Computed values

## MoHf₄As₃ in I4/mcm, #140
r2SCAN results
net moment: 0.00 μB/atom

## In2Po2Te in Imm2
r²SCAN+rVV10 results
net moment: 0.00 μB/atom

## ReZnF₆ in R-3, #148
r2SCAN results
net moment: 0.00 μB/atom

## RhTeCl in P2/m, #10
r²SCAN+rVV10 results
remark: the magnetic order is undecided
net moment: 0.09 μB/atom

## cubic SnBaO₃
HSEsol results
net moment: 0.00 μB/atom

## Na3Ni4O8(O2) in Cm
r2SCAN results
remark: the magnetic order is undecided
net moment: 0.18 μB/atom

## Re₃Te₄Cl in P-1, #2
r²SCAN+rVV10 results
net moment: 0.00 μB/atom

## Gd2CuBi2 in P63mc
r2SCAN results
remark: the magnetic order is undecided
net moment: 2.93 μB/atom

## GdScWO6 in Pna21
PBE0 results
net moment: 0.00 μB/atom

## FeLiRb₂O₄ in C2, #5
PBE results
net moment: 0.00 μB/atom

## VTmTeO₆ in P-42₁m, #113
r²SCAN+rVV10 results
remark: 4f moments left out
net moment: 0.00 μB/atom

## C15 Zn₂Hf
PBE results
net moment: 0.25 μB/atom

## CuNiTi in I4mm, #107
PBE results
net moment: 0.00 μB/atom

## MnS2 in R-3m
r2SCAN results
remark: the magnetic order is undecided
net moment: 1.00 μB/atom

## Rh₃CaGe₂ in P6/mmm, #191
r2SCAN results
net moment: 0.00 μB/atom

## AlFeF₅ in C2/c, #15
r²SCAN+U results
net moment: 0.00 μB/atom